Calculated properties

At the GGA-PBEsol level, the band of the rock of CH3 bonded to Al (the highest in wavenumber of 3 such; one mode per cell) at the reacting site after the step Si-H* + AlMe3 → Si-AlMe2* + CH4 on H-passivated Si(100)-2×1 surface made up of H–Si–Si–H dimers (1.2 nm² cell) (remark: the product may have lower forms) shows a harmonic frequency of 706 cm⁻¹.

According to HSE06 at r²SCAN's lattice, C on O's site next to C on Si's site in alpha-quartz SiO2 in P3221 (charge +1, C1 symmetry, local vibrational mode: the highest of 3) (remark: its lab check passed, but had no case like this) has a harmonic vibrational frequency of 1559 cm⁻¹.

At the r²SCAN+rVV10 level, the band of the rock of CH3 bonded to C (mixed with the rock of CH2 bonded to C and N; the 3rd highest in wavenumber of 3 such; 2 modes per cell) at the reacting site after the step N-H* + Hf(NEtMe)4 → N-Hf(NEtMe)3* + HNEtMe on β-Si₃N₄(0001) covered with NH₂ (6.0 nm⁻²) and NH (6.0 nm⁻²) (1.5 nm² cell) (remark: such values missed their lab check in r2SCAN+rVV10; the product may have lower forms) shows an intensity-weighted average harmonic wavenumber of 794 cm⁻¹ and an ω_harm (D in place of H) of 595 cm⁻¹.

According to r²SCAN+rVV10, the band of the O-H stretch of OH bonded to two Hf (4 modes per cell) at the reacting site before the step O-H* + HfCl4 → O-HfCl3* + HCl on hydroxylated (001)-oriented monoclinic HfO₂ surface with 7.6 × 10¹⁴ bridging OH/cm² (1.1 nm² cell) (remark: such values missed their lab check in r2SCAN+rVV10) has an intensity-weighted average harmonic wavenumber of 3819 cm⁻¹, an anharmonicity-corrected wavenumber (Morse model) of 3633 cm⁻¹ and an ω_harm (D in place of H) of 2780 cm⁻¹.

According to r²SCAN+rVV10, a gain peak (mostly the Si-H stretch of SiH bonded to two C and Si) in the infrared difference spectrum (after less before, reacting groups only, field normal to the surface, 20 cm-1 line width) of the step C2H2(g) → C2H2* (at the two atoms of one dimer (bare Si and bare Si)) on otherwise H-covered 3C-SiC(001)-2×1 (1.5 nm² cell) (remark: the product may have lower forms) has a harmonic frequency of 2155 cm⁻¹.

According to PBEsol at r²SCAN's lattice, a defect pair of a C atom occupying an O lattice site and a C atom occupying an O lattice site in α-aluminium oxide (charge -2, C1 symmetry, local vibrational mode: the 2nd highest of 2 found about its light atoms, shared by the defect's C and C) (remark: its lab check passed, but had no case like this) has a harmonic vibrational frequency of 949 cm⁻¹.